Calculated properties

Crystal	Space group	System	Functional	Result
CGe<sub>2</sub>Si	#115	-	GGA-PBEsol	lattice constant a 3.565 Å; lattice parameter c 5.162 Å; mass density 4.691 g cm⁻³; average nearest-neighbor distance ⟨d<sub>NN</sub>⟩ 2.146 Å; shortest Si–X distance (X in the first shell) 2.329 Å; longest Si bond length in the first coordination shell 2.329 Å
Ge3Si3N8	P-6	+1.6% biaxial strain in the (0001) plane	GGA-PBEsol	lattice constant a 7.959 Å; lattice parameter c 2.975 Å; mass density 4.214 g cm⁻³; average nearest-neighbor distance ⟨d<sub>NN</sub>⟩ 1.779 Å; shortest Si–X distance (X in the first shell) 1.754 Å; longest Si bond length in the first coordination shell 1.763 Å
SrCaTi2O6	P4/mmm	-	GGA-PBEsol	lattice constant a 5.474 Å; lattice parameter c 3.869 Å; mass density 4.574 g cm⁻³; average nearest-neighbor distance ⟨d<sub>NN</sub>⟩ 2.094 Å
S<sub>4</sub>TeZn<sub>5</sub>	#119	-	LDA	lattice constant a 3.865 Å; lattice parameter c 27.03 Å; mass density 4.793 g cm⁻³; average nearest-neighbor distance ⟨d<sub>NN</sub>⟩ 2.339 Å; shortest Zn–X distance (X in the first shell) 2.315 Å; longest Zn bond length in the first coordination shell 2.541 Å
Hf<sub>2</sub>Se<sub>3</sub>Te<sub>3</sub>Zr	#8	+1% uniaxial strain along [010]	PBE+D3(BJ)	lattice constant a 19.75 Å; b-axis length 3.835 Å; lattice parameter c 6.390 Å; mass density 7.330 g cm⁻³; average nearest-neighbor distance ⟨d<sub>NN</sub>⟩ 2.734 Å; shortest Hf–X distance (X in the first shell) 2.658 Å
Hf<sub>5</sub>N<sub>8</sub>Si	#166	at 15 GPa	GGA-PBEsol	lattice constant a 6.208 Å; lattice parameter c 14.48 Å; mass density 10.65 g cm⁻³; average nearest-neighbor distance ⟨d<sub>NN</sub>⟩ 1.986 Å; shortest Hf–X distance (X in the first shell) 1.948 Å; longest Hf bond length in the first coordination shell 2.130 Å
AsGa<sub>6</sub>P<sub>5</sub>	#156	-	GGA-PBEsol	lattice constant a 3.872 Å; lattice parameter c 18.95 Å; mass density 4.373 g cm⁻³; average nearest-neighbor distance ⟨d<sub>NN</sub>⟩ 2.359 Å
PtSSe	#12	-2.4% biaxial strain in the (001) plane	PBE+D3(BJ)	lattice constant a 11.12 Å; b-axis length 3.587 Å; lattice parameter c 6.404 Å; mass density 9.591 g cm⁻³; average nearest-neighbor distance ⟨d<sub>NN</sub>⟩ 2.422 Å; shortest Se–X distance (X in the first shell) 2.485 Å